* Zr2CN (P6_3/mmc): DFT (r2SCAN) mass per unit volume 6.73 g/cm³, signed distance to the hull of all other phases (positive above) 186 meV per atom, cohesive energy 7.29 eV/atom, density of states at the Fermi energy 0.29 per eV per atom
* RbBaP (Pbcn): r2SCAN+rVV10 mass per unit volume 4.01 g/cm³, signed distance to the hull of all other phases (positive above) 23 meV per atom, cohesive energy 3.08 eV/atom
* CuSc2N (I4mm): DFT (r2SCAN) mass per unit volume 4.92 g/cm³, signed distance to the hull of all other phases (positive above) 23 meV per atom, cohesive energy 5.39 eV/atom, density of states at the Fermi energy 0.34 per eV per atom
* Mo3ScC3 (Pm-3m): DFT (r2SCAN) mass per unit volume 7.51 g/cm³, signed distance to the hull of all other phases (positive above) 130 meV per atom, cohesive energy 6.46 eV/atom, density of states at the Fermi energy 0.38 per eV per atom
* Ir2NiLa3P3 (I4_1md): revTPSS mass per unit volume 8.92 g/cm³, density of states at the Fermi energy 0.42 per eV per atom
* MgCuLuTe3 (R3m): DFT (r2SCAN) mass per unit volume 6.06 g/cm³, signed distance to the hull of all other phases (positive above) 50 meV per atom, cohesive energy 3.76 eV/atom
* cubic perovskite BaNbO3 (Pm-3m): r2SCAN+rVV10 mass per unit volume 6.76 g/cm³, signed distance to the hull of all other phases (positive above) -25 meV per atom, cohesive energy 6.70 eV/atom, density of states at the Fermi energy 0.25 per eV per atom
* ordered Ba0.5Ca0.5SnTeO6 (P312): DFT (r2SCAN) mass per unit volume 5.44 g/cm³, signed distance to the hull of all other phases (positive above) 0 meV per atom, cohesive energy 4.68 eV/atom
* Sc4Pd (I4/mmm): r2SCAN+rVV10 mass per unit volume 4.31 g/cm³, signed distance to the hull of all other phases (positive above) 71 meV per atom, cohesive energy 4.58 eV/atom, density of states at the Fermi energy 0.62 per eV per atom
* Y3NaSe4 (I4/mmm): DFT (r2SCAN) mass per unit volume 5.22 g/cm³, signed distance to the hull of all other phases (positive above) 5 meV per atom, cohesive energy 4.95 eV/atom, density of states at the Fermi energy 0.35 per eV per atom
* Al5Gd3O12 (Ia-3d): DFT (r2SCAN) mass per unit volume 5.98 g/cm³, signed distance to the hull of all other phases (positive above) -7 meV per atom, cohesive energy 6.72 eV/atom; vs measured: density = 5.95 g/cm³ (garnet)
* Mo8Hg3Se16 (P-3m1): r2SCAN+rVV10 mass per unit volume 7.25 g/cm³, signed distance to the hull of all other phases (positive above) 23 meV per atom, cohesive energy 4.11 eV/atom
* Ga2Ba3Ge4 (C2/m): DFT (r2SCAN) mass per unit volume 5.74 g/cm³, cohesive energy 3.64 eV/atom, density of states at the Fermi energy 0.065 per eV per atom
* MoNb3Na3Te8 (P6_3/mmc): r2SCAN+rVV10 mass per unit volume 6.24 g/cm³, signed distance to the hull of all other phases (positive above) 19 meV per atom, cohesive energy 3.99 eV/atom
* RhCoZnO4 (Imma): DFT (r2SCAN) mass per unit volume 6.78 g/cm³, signed distance to the hull of all other phases (positive above) 11 meV per atom, cohesive energy 4.60 eV/atom
* spinel MgRh2O4 (Fd-3m): DFT (r2SCAN) mass per unit volume 6.26 g/cm³, signed distance to the hull of all other phases (positive above) -8 meV per atom, cohesive energy 4.92 eV/atom